Sc₄Au₆CuPd (space group I4mm); r²SCAN; density: 11.96 g/cm³; mean distance to the nearest neighbour: 2.820 Å; lattice constant a: 4.946 Å; lattice constant c: 17.39 Å; mean distance from the Pd site to its 10 nearest neighbours: 2.848 Å
BaMg₂P₂O₈ (space group P3̄); r²SCAN; density: 3.134 g/cm³; mean distance to the nearest neighbour: 1.683 Å; lattice constant a: 5.339 Å; lattice constant c: 8.069 Å; mean distance from the Ba site to its 6 nearest neighbours: 2.780 Å
AgAuCaGeTe4 (space group I-4); r²SCAN; density: 5.663 g/cm³; mean distance to the nearest neighbour: 2.723 Å; lattice constant a: 6.435 Å; lattice constant c: 13.14 Å; mean distance from the Ca site to its 4 nearest neighbours: 3.046 Å
Ru₂Ni₄Al₃Ge₃ (space group I4/mmm); r²SCAN; density: 8.196 g/cm³; mean distance to the nearest neighbour: 2.518 Å; lattice constant a: 4.184 Å; lattice constant c: 17.03 Å; mean distance from Al to its 14 nearest neighbours: 2.696 Å; mean distance from Ge to its 14 nearest neighbours: 2.695 Å
ordered Pb₂ZnSe₀.₅Te₂.₅ (space group P3m1); PBEsol; density: 8.014 g/cm³; mean distance to the nearest neighbour: 2.971 Å; lattice constant a: 4.315 Å; lattice constant c: 21.54 Å; mean distance from the Zn site to its 6 nearest neighbours: 2.885 Å
Ru₃As₇P₅ (space group P1); HSE06; density: 6.272 g/cm³; mean distance to the nearest neighbour: 2.301 Å; lattice constant a: 4.890 Å; lattice constant b: 7.456 Å; lattice constant c: 7.809 Å; mean distance from P to its 4 nearest neighbours: 2.338 Å
BaPtGaSn₂ (space group Imm2); r²SCAN; density: 8.326 g/cm³; mean distance to the nearest neighbour: 2.795 Å; lattice constant a: 4.688 Å; lattice constant b: 4.874 Å; lattice constant c: 11.16 Å; mean distance from the Ga site to its 2 nearest neighbours: 2.557 Å
Mg3ZrRh4 (space group P4/mmm); r²SCAN; density: 7.754 g/cm³; mean distance to the nearest neighbour: 2.712 Å; lattice constant a: 4.431 Å; lattice constant c: 6.281 Å; mean distance from the Zr site to its 8 nearest neighbours: 2.723 Å